DFT results

Compound & Space group & Case & Theory & Result \\
\hline
ZrHfCo4Si4 & C2/m, no. 12 & uniaxial strain ∥ [100]: -1% & GGA-PBE & DOS within ~0.2 eV of EF 0.524 states/eV per atom \\
Sn2Si3C4Ge & P3m1, no. 156 & - & DFT-LDA & DOS within ~0.2 eV of EF 0.157 states/eV per atom \\
CuZr & Pm-3m, no. 221 & biaxially strained by +1.5% in the (001) plane & DFT-LDA & DOS within ~0.2 eV of EF 1.278 states/eV per atom; avg. Fermi velocity vF 3.217 10⁵ m/s; strain energy 0.865 meV atom⁻¹; ⟨σ∥⟩ (tension positive) 0.895 GPa \\
MoWTiC2 & R3m, no. 160 & - & DFT-LDA & DOS within ~0.2 eV of EF 0.700 states/eV per atom \\
HfMo3N4 & C2/m & +3.6% uniaxial strain along [100], other dimensions held & GGA-PBE & DOS within ~0.2 eV of EF 0.421 states/eV per atom; strain energy 27.01 meV atom⁻¹; uniaxial normal stress (compression negative) 21.88 GPa \\
NiCo2FeB2 & Fmm2, no. 42 & biaxially strained by -3% in the (100) plane & WC & DOS within ~0.2 eV of EF 0.911 states/eV per atom; spin polarization ratio near the Fermi energy -48.58 %; maximum site-projected spin moment 1.909 μB \\
Be2CaGe2 & P4/nmm, no. 129 & - & WC & DOS within ~0.2 eV of EF 0.156 states/eV per atom \\
WC-type NbN & P-6m2 & +3% biaxial strain in the (0001) plane, other dimensions held & optB88-vdW & DOS within ~0.2 eV of EF 0.130 states/eV per atom \\